rSCAN run on HfSn2GeO8 [P2/m, #10] (remark: doubtful: it includes the strain energy of another functional's geometry) finished: E_mix (ref. HfSn3O8 and HfGe3O8, both P2/m) = 18.42 meV atom⁻¹